r2SCAN gives a Ga atom (bonded to 4 O; 3.83 Å from the defect) at interstitial H (charge -1; as a hydroxyl; nearest metals Zn at 2.5 Å, Zn at 2.6 Å, In at 2.6 Å, In at 2.8 Å and Ga at 2.9 Å) in a-InGaZnO$_4$ (remark: not checked against measurements; a learned potential made the glass; metals trap two of the electrons, and in HSE06 such forms are almost never as stable as charge +1; includes a lasting rearrangement of the glass; without the cell's charged background, about 0.2 eV higher per unit of positive charge; with the core hole its sign may differ) an initial-state Ga 1s core-level shift (CLS) from the mean Ga binding energy in the defect-free film of -0.23 eV and a Ga 1s binding energy shift in the initial-state approximation, relative to the same atom without the defect of -0.23 eV.